Calculated properties

## ordered Al0.5In0.5 [Pmmn, #59]
HSE06 results
remark: doubtful: it includes the strain energy of another functional's geometry
energy relative to the Pmma ordering: -19.83 meV atom⁻¹

## Sr3Ca3Zn2 [Pmmm]
BEEF-vdW results
remark: doubtful: it includes the strain energy of another functional's geometry
energy relative to the Pmma ordering: -2.808 meV atom⁻¹

## Zn2NiCoSc2 [C2/m, #12]
PET-OMat-S (machine-learned potential) results
energy relative to the Pmma ordering: -4.039 meV atom⁻¹

## NiZr2Si [Amm2, #38]
vdW-DF2 results
remark: doubtful: it includes the strain energy of another functional's geometry
energy relative to the Pmma ordering: -63.46 meV atom⁻¹